Calculated properties

Q: What does PBEsol give for a sheet of In2Te3?
A: The electronic DOS in a window of about ±0.2 eV centered on the Fermi energy is 0.394 states/eV per atom.

Task: estimate the optB88-vdW result for NiCu2Al in P2/m (+3.6% biaxial strain in the (010) plane, other dimensions held).
Answer: electronic DOS in a window of about ±0.2 eV centered on the Fermi energy 0.452 states/eV per atom, avg. Fermi velocity vF 5.318 10⁵ m/s, ΔE vs. the undeformed cell 28.64 meV atom⁻¹ and average in-plane stress (tensile positive) 9.686 GPa

Task: estimate the PBEsol result for chalcopyrite MgSiN2 in I-42d (+2% uniaxial strain along [110]).
Answer: ⟨ε⊥⟩ -0.790 %

Q: What does rigid-ion Morse (force field) give for ordered Ge0.5Si0.5O2 in No. 65 ((100) plane strained biaxially by +1%, remaining dimensions unchanged)?
A: The ΔE vs. the undeformed cell is 3.882 meV atom⁻¹ and the average in-plane stress (tensile positive) is 6.853 GPa.